Simulation summary

## (100) WPtNi surface in #44, 6.8 Å film
DFT (LDA) results
DOS near EF (about ±0.2 eV): 0.862 states/eV per atom

## W2STe3 in #156, Cl_{S} center, 1 in 4
DFT (LDA) results
remark: doubtful: it includes the strain energy of another functional's geometry
ΔE_sub: 1.0 eV

## TiMoN2 in #164, Va_{Ti} (q = 0) center, 36-atom cell
DFT (PBEsol) results
DOS near EF (about ±0.4 eV): 0.447 states/eV per atom

## Ta2BP in #166, O_{i} (q = 0) center, 28-atom cell, from the pure elements
r2SCAN+D3(BJ) results
remark: doubtful: it includes the strain energy of another functional's geometry
defect formation enthalpy ΔHf: -0.9 eV

## In2SeS in #186, 2D sheet, 1 layer
PBE+D3(BJ) results
remark: doubtful
electron affinity χ: 4.5 eV

## In2Ga3As5 in #8
DFT (PBEsol) results
bulk modulus: 63 GPa

## Hf4ZrTi3S16 in #164, Hf_{i} (q = 0) center, 24-atom cell
PBE+D3(BJ) results
remark: doubtful
total magnetization of the cell: 0.384 μB
maximum site-projected spin moment: 0.076 μB

## YAlO3 in #74, Va_{O} (q = 0) center (5-fold site), 40-atom cell, from the pure elements
DFT (r2SCAN) results
defect formation enthalpy ΔHf: 7.1 eV

## SrCaO2 in #166, As_{O} center, 1 in 14
DFT (LDA) results
ΔE_sub: 7.7 eV

## (001) CdO surface in #225, 16.5 Å film
DFT (PBEsol) results
E_surf: 0.7 J m⁻²
experimental value: CdO (Fm-3m): mean surface energy 0.5 J/m² (rough surface enthalpy from heat of dissolution of powder, heat of solution calorimetry)

## (100) BaFe2PAs surface in #107, 5.8 Å film
WC results
remark: doubtful
DOS near EF (about ±0.2 eV): 1.326 states/eV per atom

## InGa2Al3P6 in P31m
DFT (LDA) results
Vickers hardness (empirical model): 7.113 GPa
vL (polycrystal): 6.525 km s⁻¹
aggregate shear-wave velocity VS: 3.671 km s⁻¹
elastic Debye temperature θD: 443.4 K

## (11-20) K4ZnPAs surface in #160, 11.3 Å film
DFT (PBEsol) results
electron affinity χ: 2.2 eV

## Se in #152, Cu_{i} (q = 0) center, 27-atom cell, from the pure elements
PBE+D3(BJ) results
defect formation enthalpy ΔHf: 1.4 eV

## BiSbSe3 in #160
PET-OMAD-S+D3(BJ) (machine-learned potential) results
elastic constant C44: 43.57 GPa
Hill-averaged Poisson ratio: 0.284

## (100) In3NAs2 surface in #44, 8.1 Å film
DFT (PBEsol) results
E_surf: 0.6 J m⁻²